Simulation summary

Within DFT (r2SCAN), orthorhombic Sc2 Se3 [#70] is found to have an rms deviation of scandium atoms from their equilibrium positions along one axis at 0 K of 4.8 pm, an rms deviation of scandium atoms from their equilibrium positions along one axis at 300 K of 9.1 pm, an rms deviation of selenium atoms from their equilibrium positions along one axis at 0 K of 4.2 pm and an rms deviation of selenium atoms from their equilibrium positions along one axis at 300 K of 8.8 pm.
CsAgSe4 [P212121] was studied in DFT (r2SCAN), where its rms deviation of selenium atoms from their equilibrium positions along one axis at 0 K equals 5.1 pm, its rms deviation of selenium atoms from their equilibrium positions along one axis at 300 K equals 15.2 pm, its rms deviation of silver atoms from their equilibrium positions along one axis at 0 K equals 5.3 pm, its rms deviation of silver atoms from their equilibrium positions along one axis at 300 K equals 17.5 pm, its rms deviation of cesium atoms from their equilibrium positions along one axis at 0 K equals 5.1 pm and its rms deviation of cesium atoms from their equilibrium positions along one axis at 300 K equals 16.5 pm.
CuAu-ordered Ga2AsP [P-4m2] was studied in DFT (r2SCAN), where its rms deviation of phosphorus atoms from their equilibrium positions along one axis at 0 K equals 4.7 pm, its rms deviation of phosphorus atoms from their equilibrium positions along one axis at 300 K equals 8.0 pm, its rms deviation of gallium atoms from their equilibrium positions along one axis at 0 K equals 4.2 pm, its rms deviation of gallium atoms from their equilibrium positions along one axis at 300 K equals 8.6 pm, its rms deviation of arsenic atoms from their equilibrium positions along one axis at 0 K equals 3.9 pm and its rms deviation of arsenic atoms from their equilibrium positions along one axis at 300 K equals 8.0 pm.
Within DFT (r2SCAN), cubic Ba2 O6 W1 Zn1 [#225] is found to have an rms deviation of tungsten atoms from their equilibrium positions along one axis at 0 K of 2.6 pm and an rms deviation of tungsten atoms from their equilibrium positions along one axis at 300 K of 5.6 pm.
cubic CeO2 was studied in DFT (r2SCAN), where its rms deviation of oxygen atoms from their equilibrium positions along one axis at 0 K equals 5.7 pm, its rms deviation of oxygen atoms from their equilibrium positions along one axis at 300 K equals 7.9 pm, its rms deviation of cerium atoms from their equilibrium positions along one axis at 0 K equals 3.0 pm and its rms deviation of cerium atoms from their equilibrium positions along one axis at 300 K equals 5.8 pm.
Within DFT (r2SCAN), chalcopyrite InAlAs2 [I-42d] is found to have an rms deviation of aluminum atoms from their equilibrium positions along one axis at 0 K of 5.2 pm, an rms deviation of aluminum atoms from their equilibrium positions along one axis at 300 K of 9.5 pm, an rms deviation of arsenic atoms from their equilibrium positions along one axis at 0 K of 4.1 pm, an rms deviation of arsenic atoms from their equilibrium positions along one axis at 300 K of 9.2 pm, an rms deviation of indium atoms from their equilibrium positions along one axis at 0 K of 4.1 pm and an rms deviation of indium atoms from their equilibrium positions along one axis at 300 K of 10.3 pm.
Within DFT (r2SCAN), AgCuGa2Se4 [I-4] is found to have an rms deviation of silver atoms from their equilibrium positions along one axis at 0 K of 5.2 pm and an rms deviation of silver atoms from their equilibrium positions along one axis at 300 K of 15.6 pm.
A-type Dy2O3 was studied in DFT (r2SCAN), where its rms deviation of oxygen atoms from their equilibrium positions along one axis at 0 K equals 5.6 pm, its rms deviation of oxygen atoms from their equilibrium positions along one axis at 300 K equals 8.4 pm, its rms deviation of dysprosium atoms from their equilibrium positions along one axis at 0 K equals 3.0 pm and its rms deviation of dysprosium atoms from their equilibrium positions along one axis at 300 K equals 6.9 pm.
Within DFT (r2SCAN), rhombohedral C1 Mg1 N2 [#166] is found to have an rms deviation of carbon atoms from their equilibrium positions along one axis at 0 K of 5.5 pm, an rms deviation of carbon atoms from their equilibrium positions along one axis at 300 K of 8.2 pm, an rms deviation of nitrogen atoms from their equilibrium positions along one axis at 0 K of 6.0 pm, an rms deviation of nitrogen atoms from their equilibrium positions along one axis at 300 K of 9.3 pm, an rms deviation of magnesium atoms from their equilibrium positions along one axis at 0 K of 5.3 pm and an rms deviation of magnesium atoms from their equilibrium positions along one axis at 300 K of 8.7 pm.
Within DFT (r2SCAN), rhombohedral Ca3 Mo1 O6 [#148] is found to have an rms deviation of oxygen atoms from their equilibrium positions along one axis at 0 K of 5.7 pm, an rms deviation of oxygen atoms from their equilibrium positions along one axis at 300 K of 9.4 pm, an rms deviation of calcium atoms from their equilibrium positions along one axis at 0 K of 4.7 pm, an rms deviation of calcium atoms from their equilibrium positions along one axis at 300 K of 8.8 pm, an rms deviation of molybdenum atoms from their equilibrium positions along one axis at 0 K of 3.4 pm and an rms deviation of molybdenum atoms from their equilibrium positions along one axis at 300 K of 7.8 pm.
Within DFT (r2SCAN), wurtzite CdSe [P63mc] is found to have an rms deviation of selenium atoms from their equilibrium positions along one axis at 0 K of 4.6 pm, an rms deviation of selenium atoms from their equilibrium positions along one axis at 300 K of 13.4 pm, an rms deviation of cadmium atoms from their equilibrium positions along one axis at 0 K of 4.8 pm and an rms deviation of cadmium atoms from their equilibrium positions along one axis at 300 K of 15.2 pm.
Within DFT (r2SCAN), wurtzite-stannite Cu2CdGeS4 [#31] is found to have an rms deviation of cadmium atoms from their equilibrium positions along one axis at 0 K of 4.6 pm and an rms deviation of cadmium atoms from their equilibrium positions along one axis at 300 K of 12.0 pm.